{"formula": "CaInAlS4", "sg": "Cmcm", "xc": "PET-MAD-S 1.6 (machine-learned potential)", "remark": "without LO-TO splitting", "top optical phonon [cm-1]": 467}
{"formula": "NiAu3", "sg": "P4/mmm", "case": "(001) plane strained biaxially by -4.5%", "xc": "DFT-r2SCAN", "remark": "without LO-TO splitting", "top optical phonon [cm-1]": 219}
{"formula": "WPd2", "sg": "Immm", "case": "(001) plane strained biaxially by +2%", "xc": "DFT-HSE06", "remark": "without LO-TO splitting", "top optical phonon [cm-1]": 229}
{"formula": "LiFeO6Cl", "sg": "P312", "xc": "DFT-HSE06", "remark": "without LO-TO splitting", "top optical phonon [cm-1]": 847}